Simulation summary

## hexagonal antiperovskite Ba3BiN
HISS results
computed band gap: 1.70 eV

## FeNaS3 in R-3, rhombohedral
mBJ results
computed band gap: 0.00 eV

## HSbS2 in C2/m, +2.4% biaxial strain in the (010) plane
HSE06+D3(BJ) results
computed band gap: 1.92 eV

## ZrS3 (zirconium trisulphide) in P21/m, monoclinic, +0.75% axial strain in the [100] direction
r2SCAN+D3(BJ) results
V/N: 20.9 Å³ per atom

## Ca2MnO3 in Immm, orthorhombic
r2SCAN+rVV10 results
V/N: 12.5 Å³ per atom

## Sn2GeSe3 in P3m1, +1.6% biaxial strain in the (11-20) plane, other dimensions held
DFT (LDA) results
strain energy E_s: 4.262 meV per atom
mean biaxial stress (tension positive): 1.681 GPa

## Cl5Fr2OW in I4mm, tetragonal
DFT-PBEsol results
softest optical mode frequency at q = 0 (negative if unstable): 23.17 1/cm

## IrPdCuAl in F-43m
DFT-r2SCAN results
density: 12.12 g/cm^3
mean nearest-neighbor separation: 2.587 Å
a-axis lattice constant: 5.974 Å
average of the 8 shortest interatomic distances from the Pd site: 2.587 Å

## YInO3 (yttrium indate) in Cm, monoclinic
DFT-r2SCAN results
direction-averaged optical dielectric constant: 4.321
long-wavelength refractive index n_∞ averaged over polarisation directions: 2.079

## TiNb2WN4 in P3m1
DFT-PBEsol results
remark: doubtful
electron-phonon resistivity at 300 K: 64.1 uOhm cm

## Al3PdSc3Si2 in P-62m, hexagonal
MACE-MPA-0 (machine-learned potential) results
polycrystalline shear modulus in the Voigt-Reuss-Hill approximation: 64.18 GPa
Young's modulus (Voigt–Reuss–Hill average): 159.3 GPa
C11: 169.0 GPa
C12: 58.31 GPa
C13: 71.55 GPa
C33: 184.2 GPa

## GaIn5N6 in C222, orthorhombic
DFT-HSE06 results
computed direct gap E_g,dir: 0.786 eV

## CdMg2Sc6Zn3 in Cmmm, orthorhombic
AM05 results
remark: doubtful: it includes the strain energy of another functional's geometry
formation energy from the elements: -0.25 eV per atom

## TiZr4Zn3 in P4/mmm
DFT-PBEsol results
density: 6.897 g/cm^3
mean nearest-neighbor separation: 2.889 Å
a-axis lattice constant: 3.106 Å
c lattice constant: 15.19 Å
average of the 12 shortest interatomic distances from the Ti site: 3.016 Å

## MoTaW6 in Cmmm, orthorhombic
DFT-r2SCAN results
V/N: 16.1 Å³ per atom

## InZr7 in Fm-3m, cubic
DFT-PBEsol results
remark: without LO-TO splitting
highest Γ-point phonon frequency: 166 1/cm